Computed values

| crystal | space group | system | theory | remark | result |
|---|---|---|---|---|---|
| a single Co adatom on Cu(111) with Ru in a quarter of its top layer | - | - | r2SCAN+rVV10 | this method missed its lab check on metal adatoms; the slab's magnetism may be an artefact; the added element's arrangement is assumed | adsorption energy from the free atom (negative if bound) -3.521 eV |
| cleavage of adsorbed SiOCH(CH3)2 into adsorbed CH3CH(CH3)O and one Si adatom on the (Si,Ti)-terminated (0001) face of Ti5Si3 | - | - | optB88-vdW//rev-vdW-DF2 | the same calculation in rev-vdW-DF2 missed its lab check; the program warned about an electronic state | activation barrier from the adsorbed reactant 0.30 eV |
| pristine Rh(111) | - | ordered monolayer of the phosphonic acid C6H7O3P (R-PO(OH)2 → RPO3H* + ½ H2, R = phenyl), molecular coverage 3.22 nm⁻², 1 per periodic cell | rev-vdW-DF2 | not checked against measurements | reaction energy per molecule (from the uncoated surface and the gas, negative if favourable) -1.76 eV; reaction energy per area (from the uncoated surface and the gas, negative if favourable) -5.7 eV/nm²; work function of the uncoated surface 5.46 eV |
| ordered Hf0.5Zr0.5O2 | Pc, #7 | C incorporated on the O sublattice complexed with Mg incorporated on the Hf sublattice (CO–MgHf), polar orthorhombic phase, Hf and Zr in alternate (001) planes, charge -1, spin 1/2, on the O site with 2 Hf and 1 Zr at a mean 2.11 Å, about C1 symmetry, nucleus: Mg with 6 O at 1.96 to 2.44 Å and 1 C at 2.33 Å, part of the defect, 2.33 Å from the atom with the most spin | HSE06 | - | quadrupole coupling eQVzz/h of ²⁵Mg -8.70 MHz; field-gradient asymmetry η 0.85; net spin on the atom (in its Voronoi cell) 0.016 electrons; net s spin on the atom (in its PAW sphere) -0.001 electrons; net p spin on the atom (in its PAW sphere) 0.001 electrons; net d spin on the atom (in its PAW sphere) 0.002 electrons |
| α-Al2O3 | R-3c | C on O's site, neutral, 2 unpaired electrons | r2SCAN | - | displacement of C from the lattice site 0.09 Å |
| amorphous Si44O66 (SiOₓ, x = 1.5) | - | reaction Si-O + HCl → Si-Cl + H-O of one molecule with one Si-O bond, one typical 1.63 Å bond, attacked Si coordination: 3 O + 1 Si, leaving O coordination: 2 Si, angle at leaving O: 146° | r2SCAN+rVV10 | the glass is a bond-switching model | zero-point correction to the energy of the molecule beside the bond before it reacts (relative to the free gas and the empty glass) 0.07 eV |
| monoclinic HfO2 | P21/c, #14 | Ti incorporated on the Hf sublattice complexed with an O vacancy (TiHf–VO), 3-fold Hf-coordinated O site, mean distance 2.08 Å, total magnetic moment 2 μB for q = 0 and 1 μB for q = -1, metastable configuration for q = -1 | HSE06 + one-dimensional multiphonon theory | such values missed their lab check badly, and real capture can be far faster | direct multiphonon capture cross-section at 300 K (electron capture at charge 0) 2.2e-16 cm²; direct multiphonon capture cross-section at 150 K (electron capture at charge 0) 2.6e-16 cm²; direct multiphonon capture cross-section at 450 K (electron capture at charge 0) 2e-16 cm²; direct multiphonon capture coefficient at 300 K (electron capture at charge 0) 2e-09 cm³/s; activation energy of the capture cross-section near 300 K (electron capture at charge 0) -0.01 eV |
| pristine Al(111) | - | ordered monolayer of the phosphonic acid C4H11O3P (R-PO(OH)2 → RPO3H* + ½ H2, R = butyl), molecular coverage 4.15 nm⁻², 2 per periodic cell | optB88-vdW on rev-vdW-DF2 geometries | not checked against measurements; noisy by about 0.05 eV | work function of the uncoated surface 4.21 eV |
| a free-standing (0001) film of 6 cation layers cut from wurtzite (P63mc) GaN | - | 2×2 cell, with 1 × (F⁻ added on the positive face and H⁺ added on the negative face) per 35 Å² cell | PBEsol on r2SCAN+rVV10 geometries | not checked against measurements; the relaxation didn't fully converge; unsure, as the film's gap is nearly or fully closed in r2SCAN+rVV10; without spin, though a triplet is lower in r2SCAN+rVV10; includes the effect of the field from its faces' net charge; it may have no barrier to the lower form; only metastable | excess energy per surface area (mean of both faces, relative to the crystal and free HF at 0 K) 1.943 J/m²; energy relative to the bulk wurtzite (P63mc) phase and free HF at 0 K 355.1 meV per cation; energy change from the bare film (per pair of charges put on the faces, taking up HF, negative if favorable) -5.004 eV |
| amorphous Ga-Zn-O with Ga:Zn = 5:1 | - | Zn atom (neighbours O at 1.95, 1.96 and 1.97 Å; H at 1.70 Å; nearest metal Ga at 2.96 Å; 1.7 Å from the defect) at interstitial H (charge -1; as H on metal; nearest metals Zn at 1.7 Å, Ga at 1.7 Å, Ga at 2.6 Å, Ga at 2.6 Å and Ga at 3.3 Å) | r2SCAN ΔSCF | not checked against measurements; a learned potential made the glass; usually not the lowest form at this charge; without the cell's charged background, about 0.2 eV higher per unit of positive charge | core-level Zn 2p binding-energy shift (relative to its element's mean in the defect-free film) 0.09 eV |
| amorphous In2O3 | - | O atom (bonded to 3 In; 3.19 Å from the defect) at interstitial H (charge -1; as H on metal; nearest metals In at 1.7 Å, In at 3.1 Å, In at 3.1 Å, In at 3.2 Å and In at 3.5 Å) | r2SCAN | such values missed their lab check; a learned potential made the glass; usually not the lowest form at this charge; includes a lasting rearrangement of the glass | quadrupole coupling C_Q of ¹⁷O 4.05 MHz; field-gradient asymmetry η 0.88 |
| a free-standing (101) film of 6 cation layers cut from anatase (I41/amd) TiO2 | - | 2×1 cell, bare, doped with 2 Ga for Ti and 1 O vacancy per 39 Å² cell, dopants in the outermost cation layer | one-shot HSE06 on r2SCAN+rVV10 orbitals and geometries | not checked against measurements | solution energy (taking up β-Ga2O3 and giving off rutile TiO2) 0.629 eV per Ga |
| reaction Al(hfac)I2* → AlI2* + hfac* on Al/Cu-terminated η2-CuAl(001) (axes b < c < a) | - | hfac: hexafluoroacetylacetonate | harmonic transition-state theory on optB88-vdW//rev-vdW-DF2 | the same calculation in rev-vdW-DF2 missed its lab check on barriers; DFT didn't follow the whole path | log10 of the forward rate constant in s⁻¹ (200 °C) 7.4; log10 of the forward rate constant in s⁻¹ (300 °C) 8.5; log10 of the forward rate constant in s⁻¹ (400 °C) 9.2; log10 of the backward rate constant in s⁻¹ (300 °C, per site at unit coverages) 8.9; log10 of the reaction probability per collision from the gas (300 °C) 0.0 |
| gaseous SiMe3(OPh) | - | name: trimethyl(phenoxy)silane | binary-encounter-Bethe (BEB) theory on G0W0 levels//ωB97X-D3(BJ) | not checked against measurements | total electron-impact ionization cross section at 70 eV 28.3 Å²; total electron-impact ionization cross section at 100 eV 27.5 Å²; total electron-impact ionization cross section at 200 eV 21.6 Å²; total electron-impact ionization cross section at 500 eV 12.6 Å²; total electron-impact ionization cross section at 1000 eV 7.63 Å² |
| beta-SiC | - | Cl incorporated on the C sublattice (ClC), total magnetic moment 1 μB for q = +2 and 0 μB for q = +1 | HISS | - | mass-weighted displacement ΔQ between the charge states (+2/+1) 0.28 amu^½ Å; largest displacement of an atom between the charge states (+2/+1) 0.02 Å |
| the reaction Ti(CH3)Cl3* → Ti(CH3)Cl2* + Cl* on Al-terminated Al3Ti(110) precovered with 7.1 CH3 per nm² | - | 1.4 nm² cell | harmonic transition-state theory on rev-vdW-DF2 | this method missed its lab check on clean surfaces' barriers; an adsorbed state may be short-lived; the layer has a lower arrangement that the search missed; the surface itself rearranges; the layer rearranges into a higher form than its reference, and a lower one may exist; the search may have missed a lower arrangement of the layer; the layer is metastable; a lower path may have been missed; only an estimate, as no saddle converged; may be too fast, as any rise to the separated fragments isn't counted | log10 of the forward rate constant in s⁻¹ (200 °C) -5.5; log10 of the forward rate constant in s⁻¹ (300 °C) -2.6; log10 of the forward rate constant in s⁻¹ (400 °C) -0.5 |